DFT results

| crystal | theory | formation energy from the elements [eV/atom] | expt. |
|---|---|---|---|
| orthorhombic Y₂W₃O₁₂ | r²SCAN | -2.85 | formation enthalpy = -4740 kJ/mol |